Computed values

cubic BaF2(1 1 0) surface in No. 225, 4.3 Å film by r2SCAN => electron affinity (EA) 0.54 eV
α-UO3(10-10) surface in No. 164, 9.8 Å film by PBEsol => electron affinity (EA) 5.65 eV
Mg2Cd2STe3 in Cm, (010) surface, 6.7 Å film by HSE06 => electron affinity (EA) 3.30 eV
Bi2 In2 Sb2 Te9 in No. 12, freestanding sheet, 2 layers by HSE12s => electron affinity (EA) 4.81 eV
AgHgSI in P212121, (010) surface, 11.3 Å film by HSEsol => electron affinity (EA) 3.87 eV
ordered HgS0.6Se0.4(1 0 0) surface in No. 5, 4.7 Å film by HISS+SOC => electron affinity (EA) 3.42 eV
Ca2 O7 V2(1 1 0) surface in No. 12, 16.7 Å film by MS1 => electron affinity (EA) 3.18 eV
K2 La1 N4 Re1(1 0 0) surface in No. 82, 12.1 Å film by PBEsol => electron affinity (EA) 1.87 eV